Calculated properties

bare Mo(110), tricarbonyl(trimethylenemethane)ruthenium adsorbed on a full inhibitor layer of ethanol (bound by EtOH → C2H5O* + ½ H2; 5.9 per nm²), 1.54 nm² cell by rev-vdW-DF2//r2SCAN+rVV10 (remark: not checked against measurements; it binds more strongly between the inhibitors) => adsorption energy of the intact molecule, negative when bound -0.36 eV